## amorphous Zr62Si38
r²SCAN results
remark: a learned potential made the glass
mass density: 5.688 g/cm3
average coordination number Z: 11.823
mean nearest-neighbour bond distance: 3.047 angstrom
formation energy: -0.603 eV per atom

## amorphous 50La2O3·38.7Al2O3·11.3ZrO2
r2SCAN+rVV10 results
remark: a learned potential made the glass; this method failed its lab check; its conductivities tend to be low
Allen-Feldman thermal conductivity at 600 K: 0.876 W m-1 K-1

## amorphous AlN, interstitial Cl, mean over sites
HSE results
remark: this method missed its lab check in oxides; a learned potential made the glass
Et − EV, vertical transition 0 → -1: 2.81 eV
E_CBM − ε_vert(0→-1): 0.73 eV

## amorphous Si21Ge12Te38Se29
r2SCAN+rVV10 results
remark: a learned potential made the glass; this method failed its lab check; its conductivities tend to be low
Allen-Feldman thermal conductivity at 100 K: 0.107 W m-1 K-1
Allen-Feldman thermal conductivity at 150 K: 0.113 W m-1 K-1
Allen-Feldman thermal conductivity at 200 K: 0.116 W m-1 K-1
Allen-Feldman thermal conductivity at 250 K: 0.117 W m-1 K-1
Allen-Feldman thermal conductivity at 400 K: 0.119 W m-1 K-1
Allen-Feldman thermal conductivity at 500 K: 0.120 W m-1 K-1